3C-SiC [#216], Ag(Si), 3C polytype, charge -1, spin 1, about C3v symmetry, nucleus: Si with 4 C at 1.81 to 1.90 Å, 3.8 Å from the atom with the most spin, mean of 3 alike | HSE06 (remark: the isotropic part lacks core polarization) | isotropic hyperfine interaction with the ²⁹Si nucleus: -3.85 MHz | A_dip(²⁹Si) (A∥ = A_iso + 2A_dip): -0.39 MHz